monoclinic LuO7Si2Y in C2/m by DFT-HSE06 (remark: doubtful) => computed band gap 4.76 eV